Sr2InSnO6 (P21/c, monoclinic); DFT (r2SCAN); magnetisation: 0.084 T; spin polarisation at Fermi level: -100 %
K3Na2TeO6 (C2/m, monoclinic); DFT (r2SCAN); magnetisation: 0.065 T; spin polarisation at Fermi level: -100 %